| crystal | space group | system | functional | mean density of states in a window of roughly ±0.4 eV centred on E_F [states/eV per atom] |
|---|---|---|---|---|
| Co3Cu2Al8 | Cmmm | rhodium at the cobalt position (8-fold site), 1 in every 6 substituted | HISS | 0.219 |
| Sc3Ni2Cu3 | P-62m | - | PBEsol | 0.715 |